Computed values

Compound & Symmetry & Case & Functional & Remark & Result \\
\hline
Co$_5$IrNi$_3$ & P31m & - & r2SCAN & - & density of states within about 0.2 eV of the Fermi level 0.857 states/eV per atom; spin polarisation near the Fermi level -64.00 %; largest spin moment on one atom 1.957 μB \\
NiAs-type titanium(II) sulfide & - & - & SCAN+rVV10 & - & density of states within about 0.2 eV of the Fermi level 0.569 states/eV per atom; mean Fermi velocity 2.784 10⁵ m/s \\
Lu$_2$AsBi & R$\bar{3}$m & biaxially strained by +2.4% in the (0001) plane, cell otherwise fixed & WC & - & density of states within about 0.2 eV of the Fermi level 0.167 states/eV per atom; mean Fermi velocity 6.635 10⁵ m/s \\
CrTiSiC$_3$ & P3m1 & at the lattice parameters of WTiSiC$_3$ & PBEsol & - & density of states within about 0.2 eV of the Fermi level 0.410 states/eV per atom; spin polarisation near the Fermi level 11.64 %; largest spin moment on one atom 1.522 μB \\
lanthanum digermanide & I4$_1$/amd & at the lattice parameters of LaSi$_2$ & r2SCAN+rVV10 & - & density of states within about 0.2 eV of the Fermi level 0.416 states/eV per atom \\
MnAu5 & P-62m & +4.5% shear strain between [0001] and [1-100] & r2SCAN & - & density of states within about 0.2 eV of the Fermi level 0.333 states/eV per atom; spin polarisation near the Fermi level -19.18 %; largest spin moment on one atom 4.427 μB; energy relative to the unstrained cell 2.742 meV/atom; shear stress 1.160 GPa \\
Mg$_3$IrGa$_3$Ge$_2$ & P$\bar{6}$2m & - & rVV10 & doubtful & density of states within about 0.2 eV of the Fermi level 0.359 states/eV per atom \\
Fe$_2$RuIn$_3$ & P4/mmm & - & AM05 & - & density of states within about 0.2 eV of the Fermi level 1.102 states/eV per atom; spin polarisation near the Fermi level -64.87 %; largest spin moment on one atom 2.030 μB \\
La$_2$Au$_3$Ga & Pmm2 & - & OFR2 & - & density of states within about 0.2 eV of the Fermi level 0.625 states/eV per atom \\
FePtF$_6$ & R$\bar{3}$ & at the lattice parameters of CuPtF$_6$ & r2SCAN+rVV10 & - & density of states within about 0.2 eV of the Fermi level 0.301 states/eV per atom; spin polarisation near the Fermi level -100 %; largest spin moment on one atom 3.923 μB \\
NbInGa & Cmcm & - & BEEF-vdW & - & density of states within about 0.2 eV of the Fermi level 0.378 states/eV per atom \\
V$_4$WRu & Cmmm & -2% (001) biaxial strain & MS-PBEl & - & density of states within about 0.2 eV of the Fermi level 0.488 states/eV per atom \\
FeCo$_4$Ge$_3$ & P4/mmm & - & HSE06 & - & density of states within about 0.2 eV of the Fermi level 0.193 states/eV per atom; spin polarisation near the Fermi level 39.24 %; largest spin moment on one atom 3.369 μB \\
BaAgSn$_3$ & I4mm & - & HSE06 & - & density of states within about 0.2 eV of the Fermi level 0.232 states/eV per atom \\
Zr$_2$MoAu & Fm$\bar{3}$m & - & MS-B86bl & - & density of states within about 0.2 eV of the Fermi level 0.786 states/eV per atom; mean Fermi velocity 4.150 10⁵ m/s \\
HfTi$_2$Cr & Immm & - & AM05 & - & density of states within about 0.2 eV of the Fermi level 1.188 states/eV per atom; mean Fermi velocity 2.606 10⁵ m/s \\
InAl2P2Sb & P3m1 & +1.2% biaxial strain in the (0001) plane & vdW-DF2 & - & density of states within about 0.2 eV of the Fermi level 0.090 states/eV per atom; energy relative to the unstrained cell 2.369 meV/atom; mean in-plane stress, positive in tension 1.204 GPa \\
GeSi2C2Sn & P3m1 & - & r2SCAN+SOC & - & density of states within about 0.2 eV of the Fermi level 0.121 states/eV per atom \\
ordered PbGe$_{0.25}$Sn$_{0.75}$ & Amm2 & -1.6% (010) biaxial strain & PBEsol & - & density of states within about 0.2 eV of the Fermi level 0.176 states/eV per atom; energy relative to the unstrained cell 3.831 meV/atom; mean in-plane stress, positive in tension -1.029 GPa \\
LaAl$_2$Sb & P4/mmm & at the lattice parameters of LaSn$_2$Sb & r2SCAN+SOC & - & density of states within about 0.2 eV of the Fermi level 0.565 states/eV per atom; mean Fermi velocity 7.059 10⁵ m/s \\
Y$_2$Fe$_2$Ga & Immm & - & r2SCAN & - & density of states within about 0.2 eV of the Fermi level 0.793 states/eV per atom; spin polarisation near the Fermi level -23.91 %; largest spin moment on one atom 2.471 μB \\
YCo2Ge2 & I4/mmm & - & HSE06 & - & density of states within about 0.2 eV of the Fermi level 0.238 states/eV per atom \\
Co$_3$Si & Pm$\bar{3}$m & - & r2SCAN+SOC & - & density of states within about 0.2 eV of the Fermi level 0.807 states/eV per atom; largest spin moment on one atom 1.557 μB; largest orbital moment on one atom, in size 0.054 μB \\
hexagonal molybdenum phosphide & - & - & mBEEF & - & density of states within about 0.2 eV of the Fermi level 0.377 states/eV per atom; mean Fermi velocity 6.302 10⁵ m/s; Drude plasma energy (mean over directions) 5.487 eV; Drude plasma energy (in the basal plane) 5.172 eV; Drude plasma energy (along c) 6.069 eV; resistivity times mean free path, ρλ (mean over directions) 11.40 10⁻¹⁶ Ω m² \\
Sc3Cu2 & I4/mmm & at 4 GPa & PBEsol & - & density of states within about 0.2 eV of the Fermi level 1.003 states/eV per atom \\
AgCu$_2$Sn & I$\bar{4}$m2 & - & LDA & - & density of states within about 0.2 eV of the Fermi level 0.260 states/eV per atom; mean Fermi velocity 9.788 10⁵ m/s \\
FePt2Ni & P4/mmm & - & PBEsol & - & density of states within about 0.2 eV of the Fermi level 0.873 states/eV per atom; mean Fermi velocity 3.463 10⁵ m/s; spin polarisation near the Fermi level -56.24 %; largest spin moment on one atom 3.166 μB \\
Ti$_3$Co$_2$Ir$_3$ & P$\bar{6}$2m & - & MS-PBEl & - & density of states within about 0.2 eV of the Fermi level 0.895 states/eV per atom \\
Rh$_2$CuGe & P4/mmm & - & MS-B86bl & - & density of states within about 0.2 eV of the Fermi level 0.658 states/eV per atom; mean Fermi velocity 2.833 10⁵ m/s \\
HfPdCu$_4$ & F$\bar{4}$3m & - & r2SCAN & - & density of states within about 0.2 eV of the Fermi level 0.450 states/eV per atom \\
L12 TiCo$_3$ & - & - & r2SCAN+SOC & doubtful & density of states within about 0.2 eV of the Fermi level 0.827 states/eV per atom; largest spin moment on one atom 1.276 μB; largest orbital moment on one atom, in size 0.059 μB \\
W$_3$N & P6$_3$22 & - & BEEF-vdW & - & density of states within about 0.2 eV of the Fermi level 0.536 states/eV per atom \\